First-principles data

## CrO6VW in P42nm
r²SCAN+U results
ρ_calc: 6.71 g/cm^3
E_compound − E_competing phases: -2 meV atom⁻¹

## Nb2OF4 in Im-3m
r²SCAN, from the Fermi surface results
average Drude plasma frequency: 2.19 eV

## Na3PdC2 in R-3m
vdW-DF-cx results
ΔH_f: 0.2 eV/atom

## MoN2Zn in P63mc
DFT-HSE06 results
n-type Fermi surface complexity factor N_v*K* from HSE06: 4.5
HSE06 conduction-band effective mass in the light-mass direction: 0.33 m_e
HSE06 conduction-band effective mass in the heavy-mass direction: 0.92 m_e
smallest HSE06 direct gap between the first and second conduction bands near the band edge: 1.04 eV
assured n-type complexity factor calculated with the HSE06 hybrid functional: 4.5
assured electron density-of-states effective mass (HSE06): 1.58 m_e

## LiHoMgWN4 in Pna21
DFT-r2SCAN results
electronic contribution to the dielectric constant: 5.19
lowest optical phonon frequency ω_opt(Γ): 48 cm-1
maximum zone-center phonon frequency with LO-TO splitting: 904 cm-1
average frequency ω_avg of the polar lattice vibrations: 295 cm-1

## Bi2MnO4 in P42/mbc
r²SCAN+U results
ΔH_f: -1.5 eV/atom

## (SF3)(BF4) in P31, (10-11) surface
r²SCAN+rVV10 results
remark: perhaps lowered by a distortion
γ_surf: 0.3 J/m^2

## (NO)(PF6) in Pc
r²SCAN+rVV10 results
G: 9 GPa
Young's modulus of elasticity: 23 GPa

## Cd6Cu3In3S14Sn2 in P1
r²SCAN+rVV10, an upper bound results
energy gain from the polar distortion: 6.7 meV atom⁻¹
polarization switching barrier: 77.2 meV atom⁻¹

## Cu2MgSn in P63/mmc, spin-orbit: if heavy
Ziman's formula (on r²SCAN's electron-phonon coupling, with PBEsol's spin-orbit correction) results
phonon-limited TCR at 300 K (r2SCAN, including any SOC correction): 0.349 % per K

## AsLa3O3 in C2/c, temperature: 300
Boltzmann equation in PET-MAD, on a structure that the potential relaxed and DFT didn't results
average κ_L at 300 K (MLIP, BTE): 4.83 W/(m K)
phonon thermal conductivity in the direction of highest conductivity at 300 K from Boltzmann transport calculations with an ML potential: 6.18 W/(m K)
smallest eigenvalue of κ_lat (ML potential, phonon BTE, T = 300 K): 2.58 W/(m K)
max/min LTC anisotropy at 300 K (MLIP-BTE): 2.40
mean lattice contribution to the thermal conductivity at 300 K with all elements monoisotopic (Boltzmann equation, machine-learnt potential): 4.83 W/(m K)
avg. phonon linewidth/frequency (300 K, BTE, ML potential): 1.53 %

## Bi2Mg5Sb8 in I4122, temperature: 900, bands: hse06
Boltzmann transport with scattering in proportion to the density of states (r²SCAN's bands fitted to HSE06's, with spin-orbit coupling) results
undoped Seebeck coefficient at 900 K (scattering rate proportional to the DOS): -443 uV/K